r2SCAN+SOC run on Mg2Pd (space group I4/mcm, #140), (100)-oriented surface, t_film = 9.5 Å (remark: doubtful: it includes the strain energy of another functional's geometry) finished: surface energy = 1.30 J/m2